First-principles data

compound	space group	theory	formation energy from the elements [eV per atom]
RbLi2OsCl8	P-1, no. 2	r²SCAN+rVV10	-1.41
CsCe2CuSeS3	Cmcm	r²SCAN+rVV10	-1.88
C10H22O2	P2_1/c, no. 14	r²SCAN+rVV10	-0.29
SrCu2P2	P4/nmm	r2SCAN	-0.63
Ga2TiF8	C2/m, no. 12	r²SCAN+U	-3.02
ZrPdCuIn	F-43m	r2SCAN	-0.53
EuNiAtO6	P312, no. 149	r²SCAN+U	-1.35
TbErO2(O2)	Cm	r2SCAN	-3.28
Ra3CaPb2O6	P-3m1, no. 164	r2SCAN	-2.31
LaHf4N6	Cmcm, no. 63	r2SCAN	-1.92
YZrSi	P4/nmm, no. 129	r2SCAN	-0.72
CsTlMo2O8	P-3m1	r2SCAN	-1.89
Y2Rh	C2/m, no. 12	r2SCAN	-0.63
RbV2O4(IO3)3	Ima2, no. 46	r2SCAN	-1.27
NbCoRuIn	F-43m	r2SCAN	-0.20
Zr2CuAu	P4mm, no. 99	r2SCAN	-0.36
KRaVS4	P2_1/m, no. 11	r²SCAN+rVV10	-1.58
BaScPuO6	P-31c, no. 163	r2SCAN	-3.03
Cu2NiO2	C2/c, no. 15	r2SCAN	-0.62
FrKPo4	P4/mmm, no. 123	r²SCAN+rVV10	-0.60
K4HfTe4	P4_2/nmc, no. 137	r²SCAN+rVV10	-1.20
Ba2Pd6BP	R-3m, no. 166	r2SCAN	-0.62
TiZn6Al	Cmmm	r2SCAN	-0.07
MnIn2GeO6	R3, no. 146	r²SCAN+U	-1.93
Ag3In2GaSe6	C2, no. 5	r²SCAN+rVV10	-0.50
Ba2In3Al5	P-4m2, no. 115	r2SCAN	-0.34
LaNiZn2Al	Imm2, no. 44	r2SCAN	-0.40
TaV5Rh2	P-4m2, no. 115	r2SCAN	-0.34
Ta9O21(AsO4)	I-4, no. 82	r2SCAN	-2.93
Ag2Cu3F8	C2/m, no. 12	r2SCAN	-1.57
K2NaPbF8	P2/m, no. 10	r2SCAN	-2.42
Na3MnPu2Te6	C2/m, no. 12	r²SCAN+rVV10	-1.12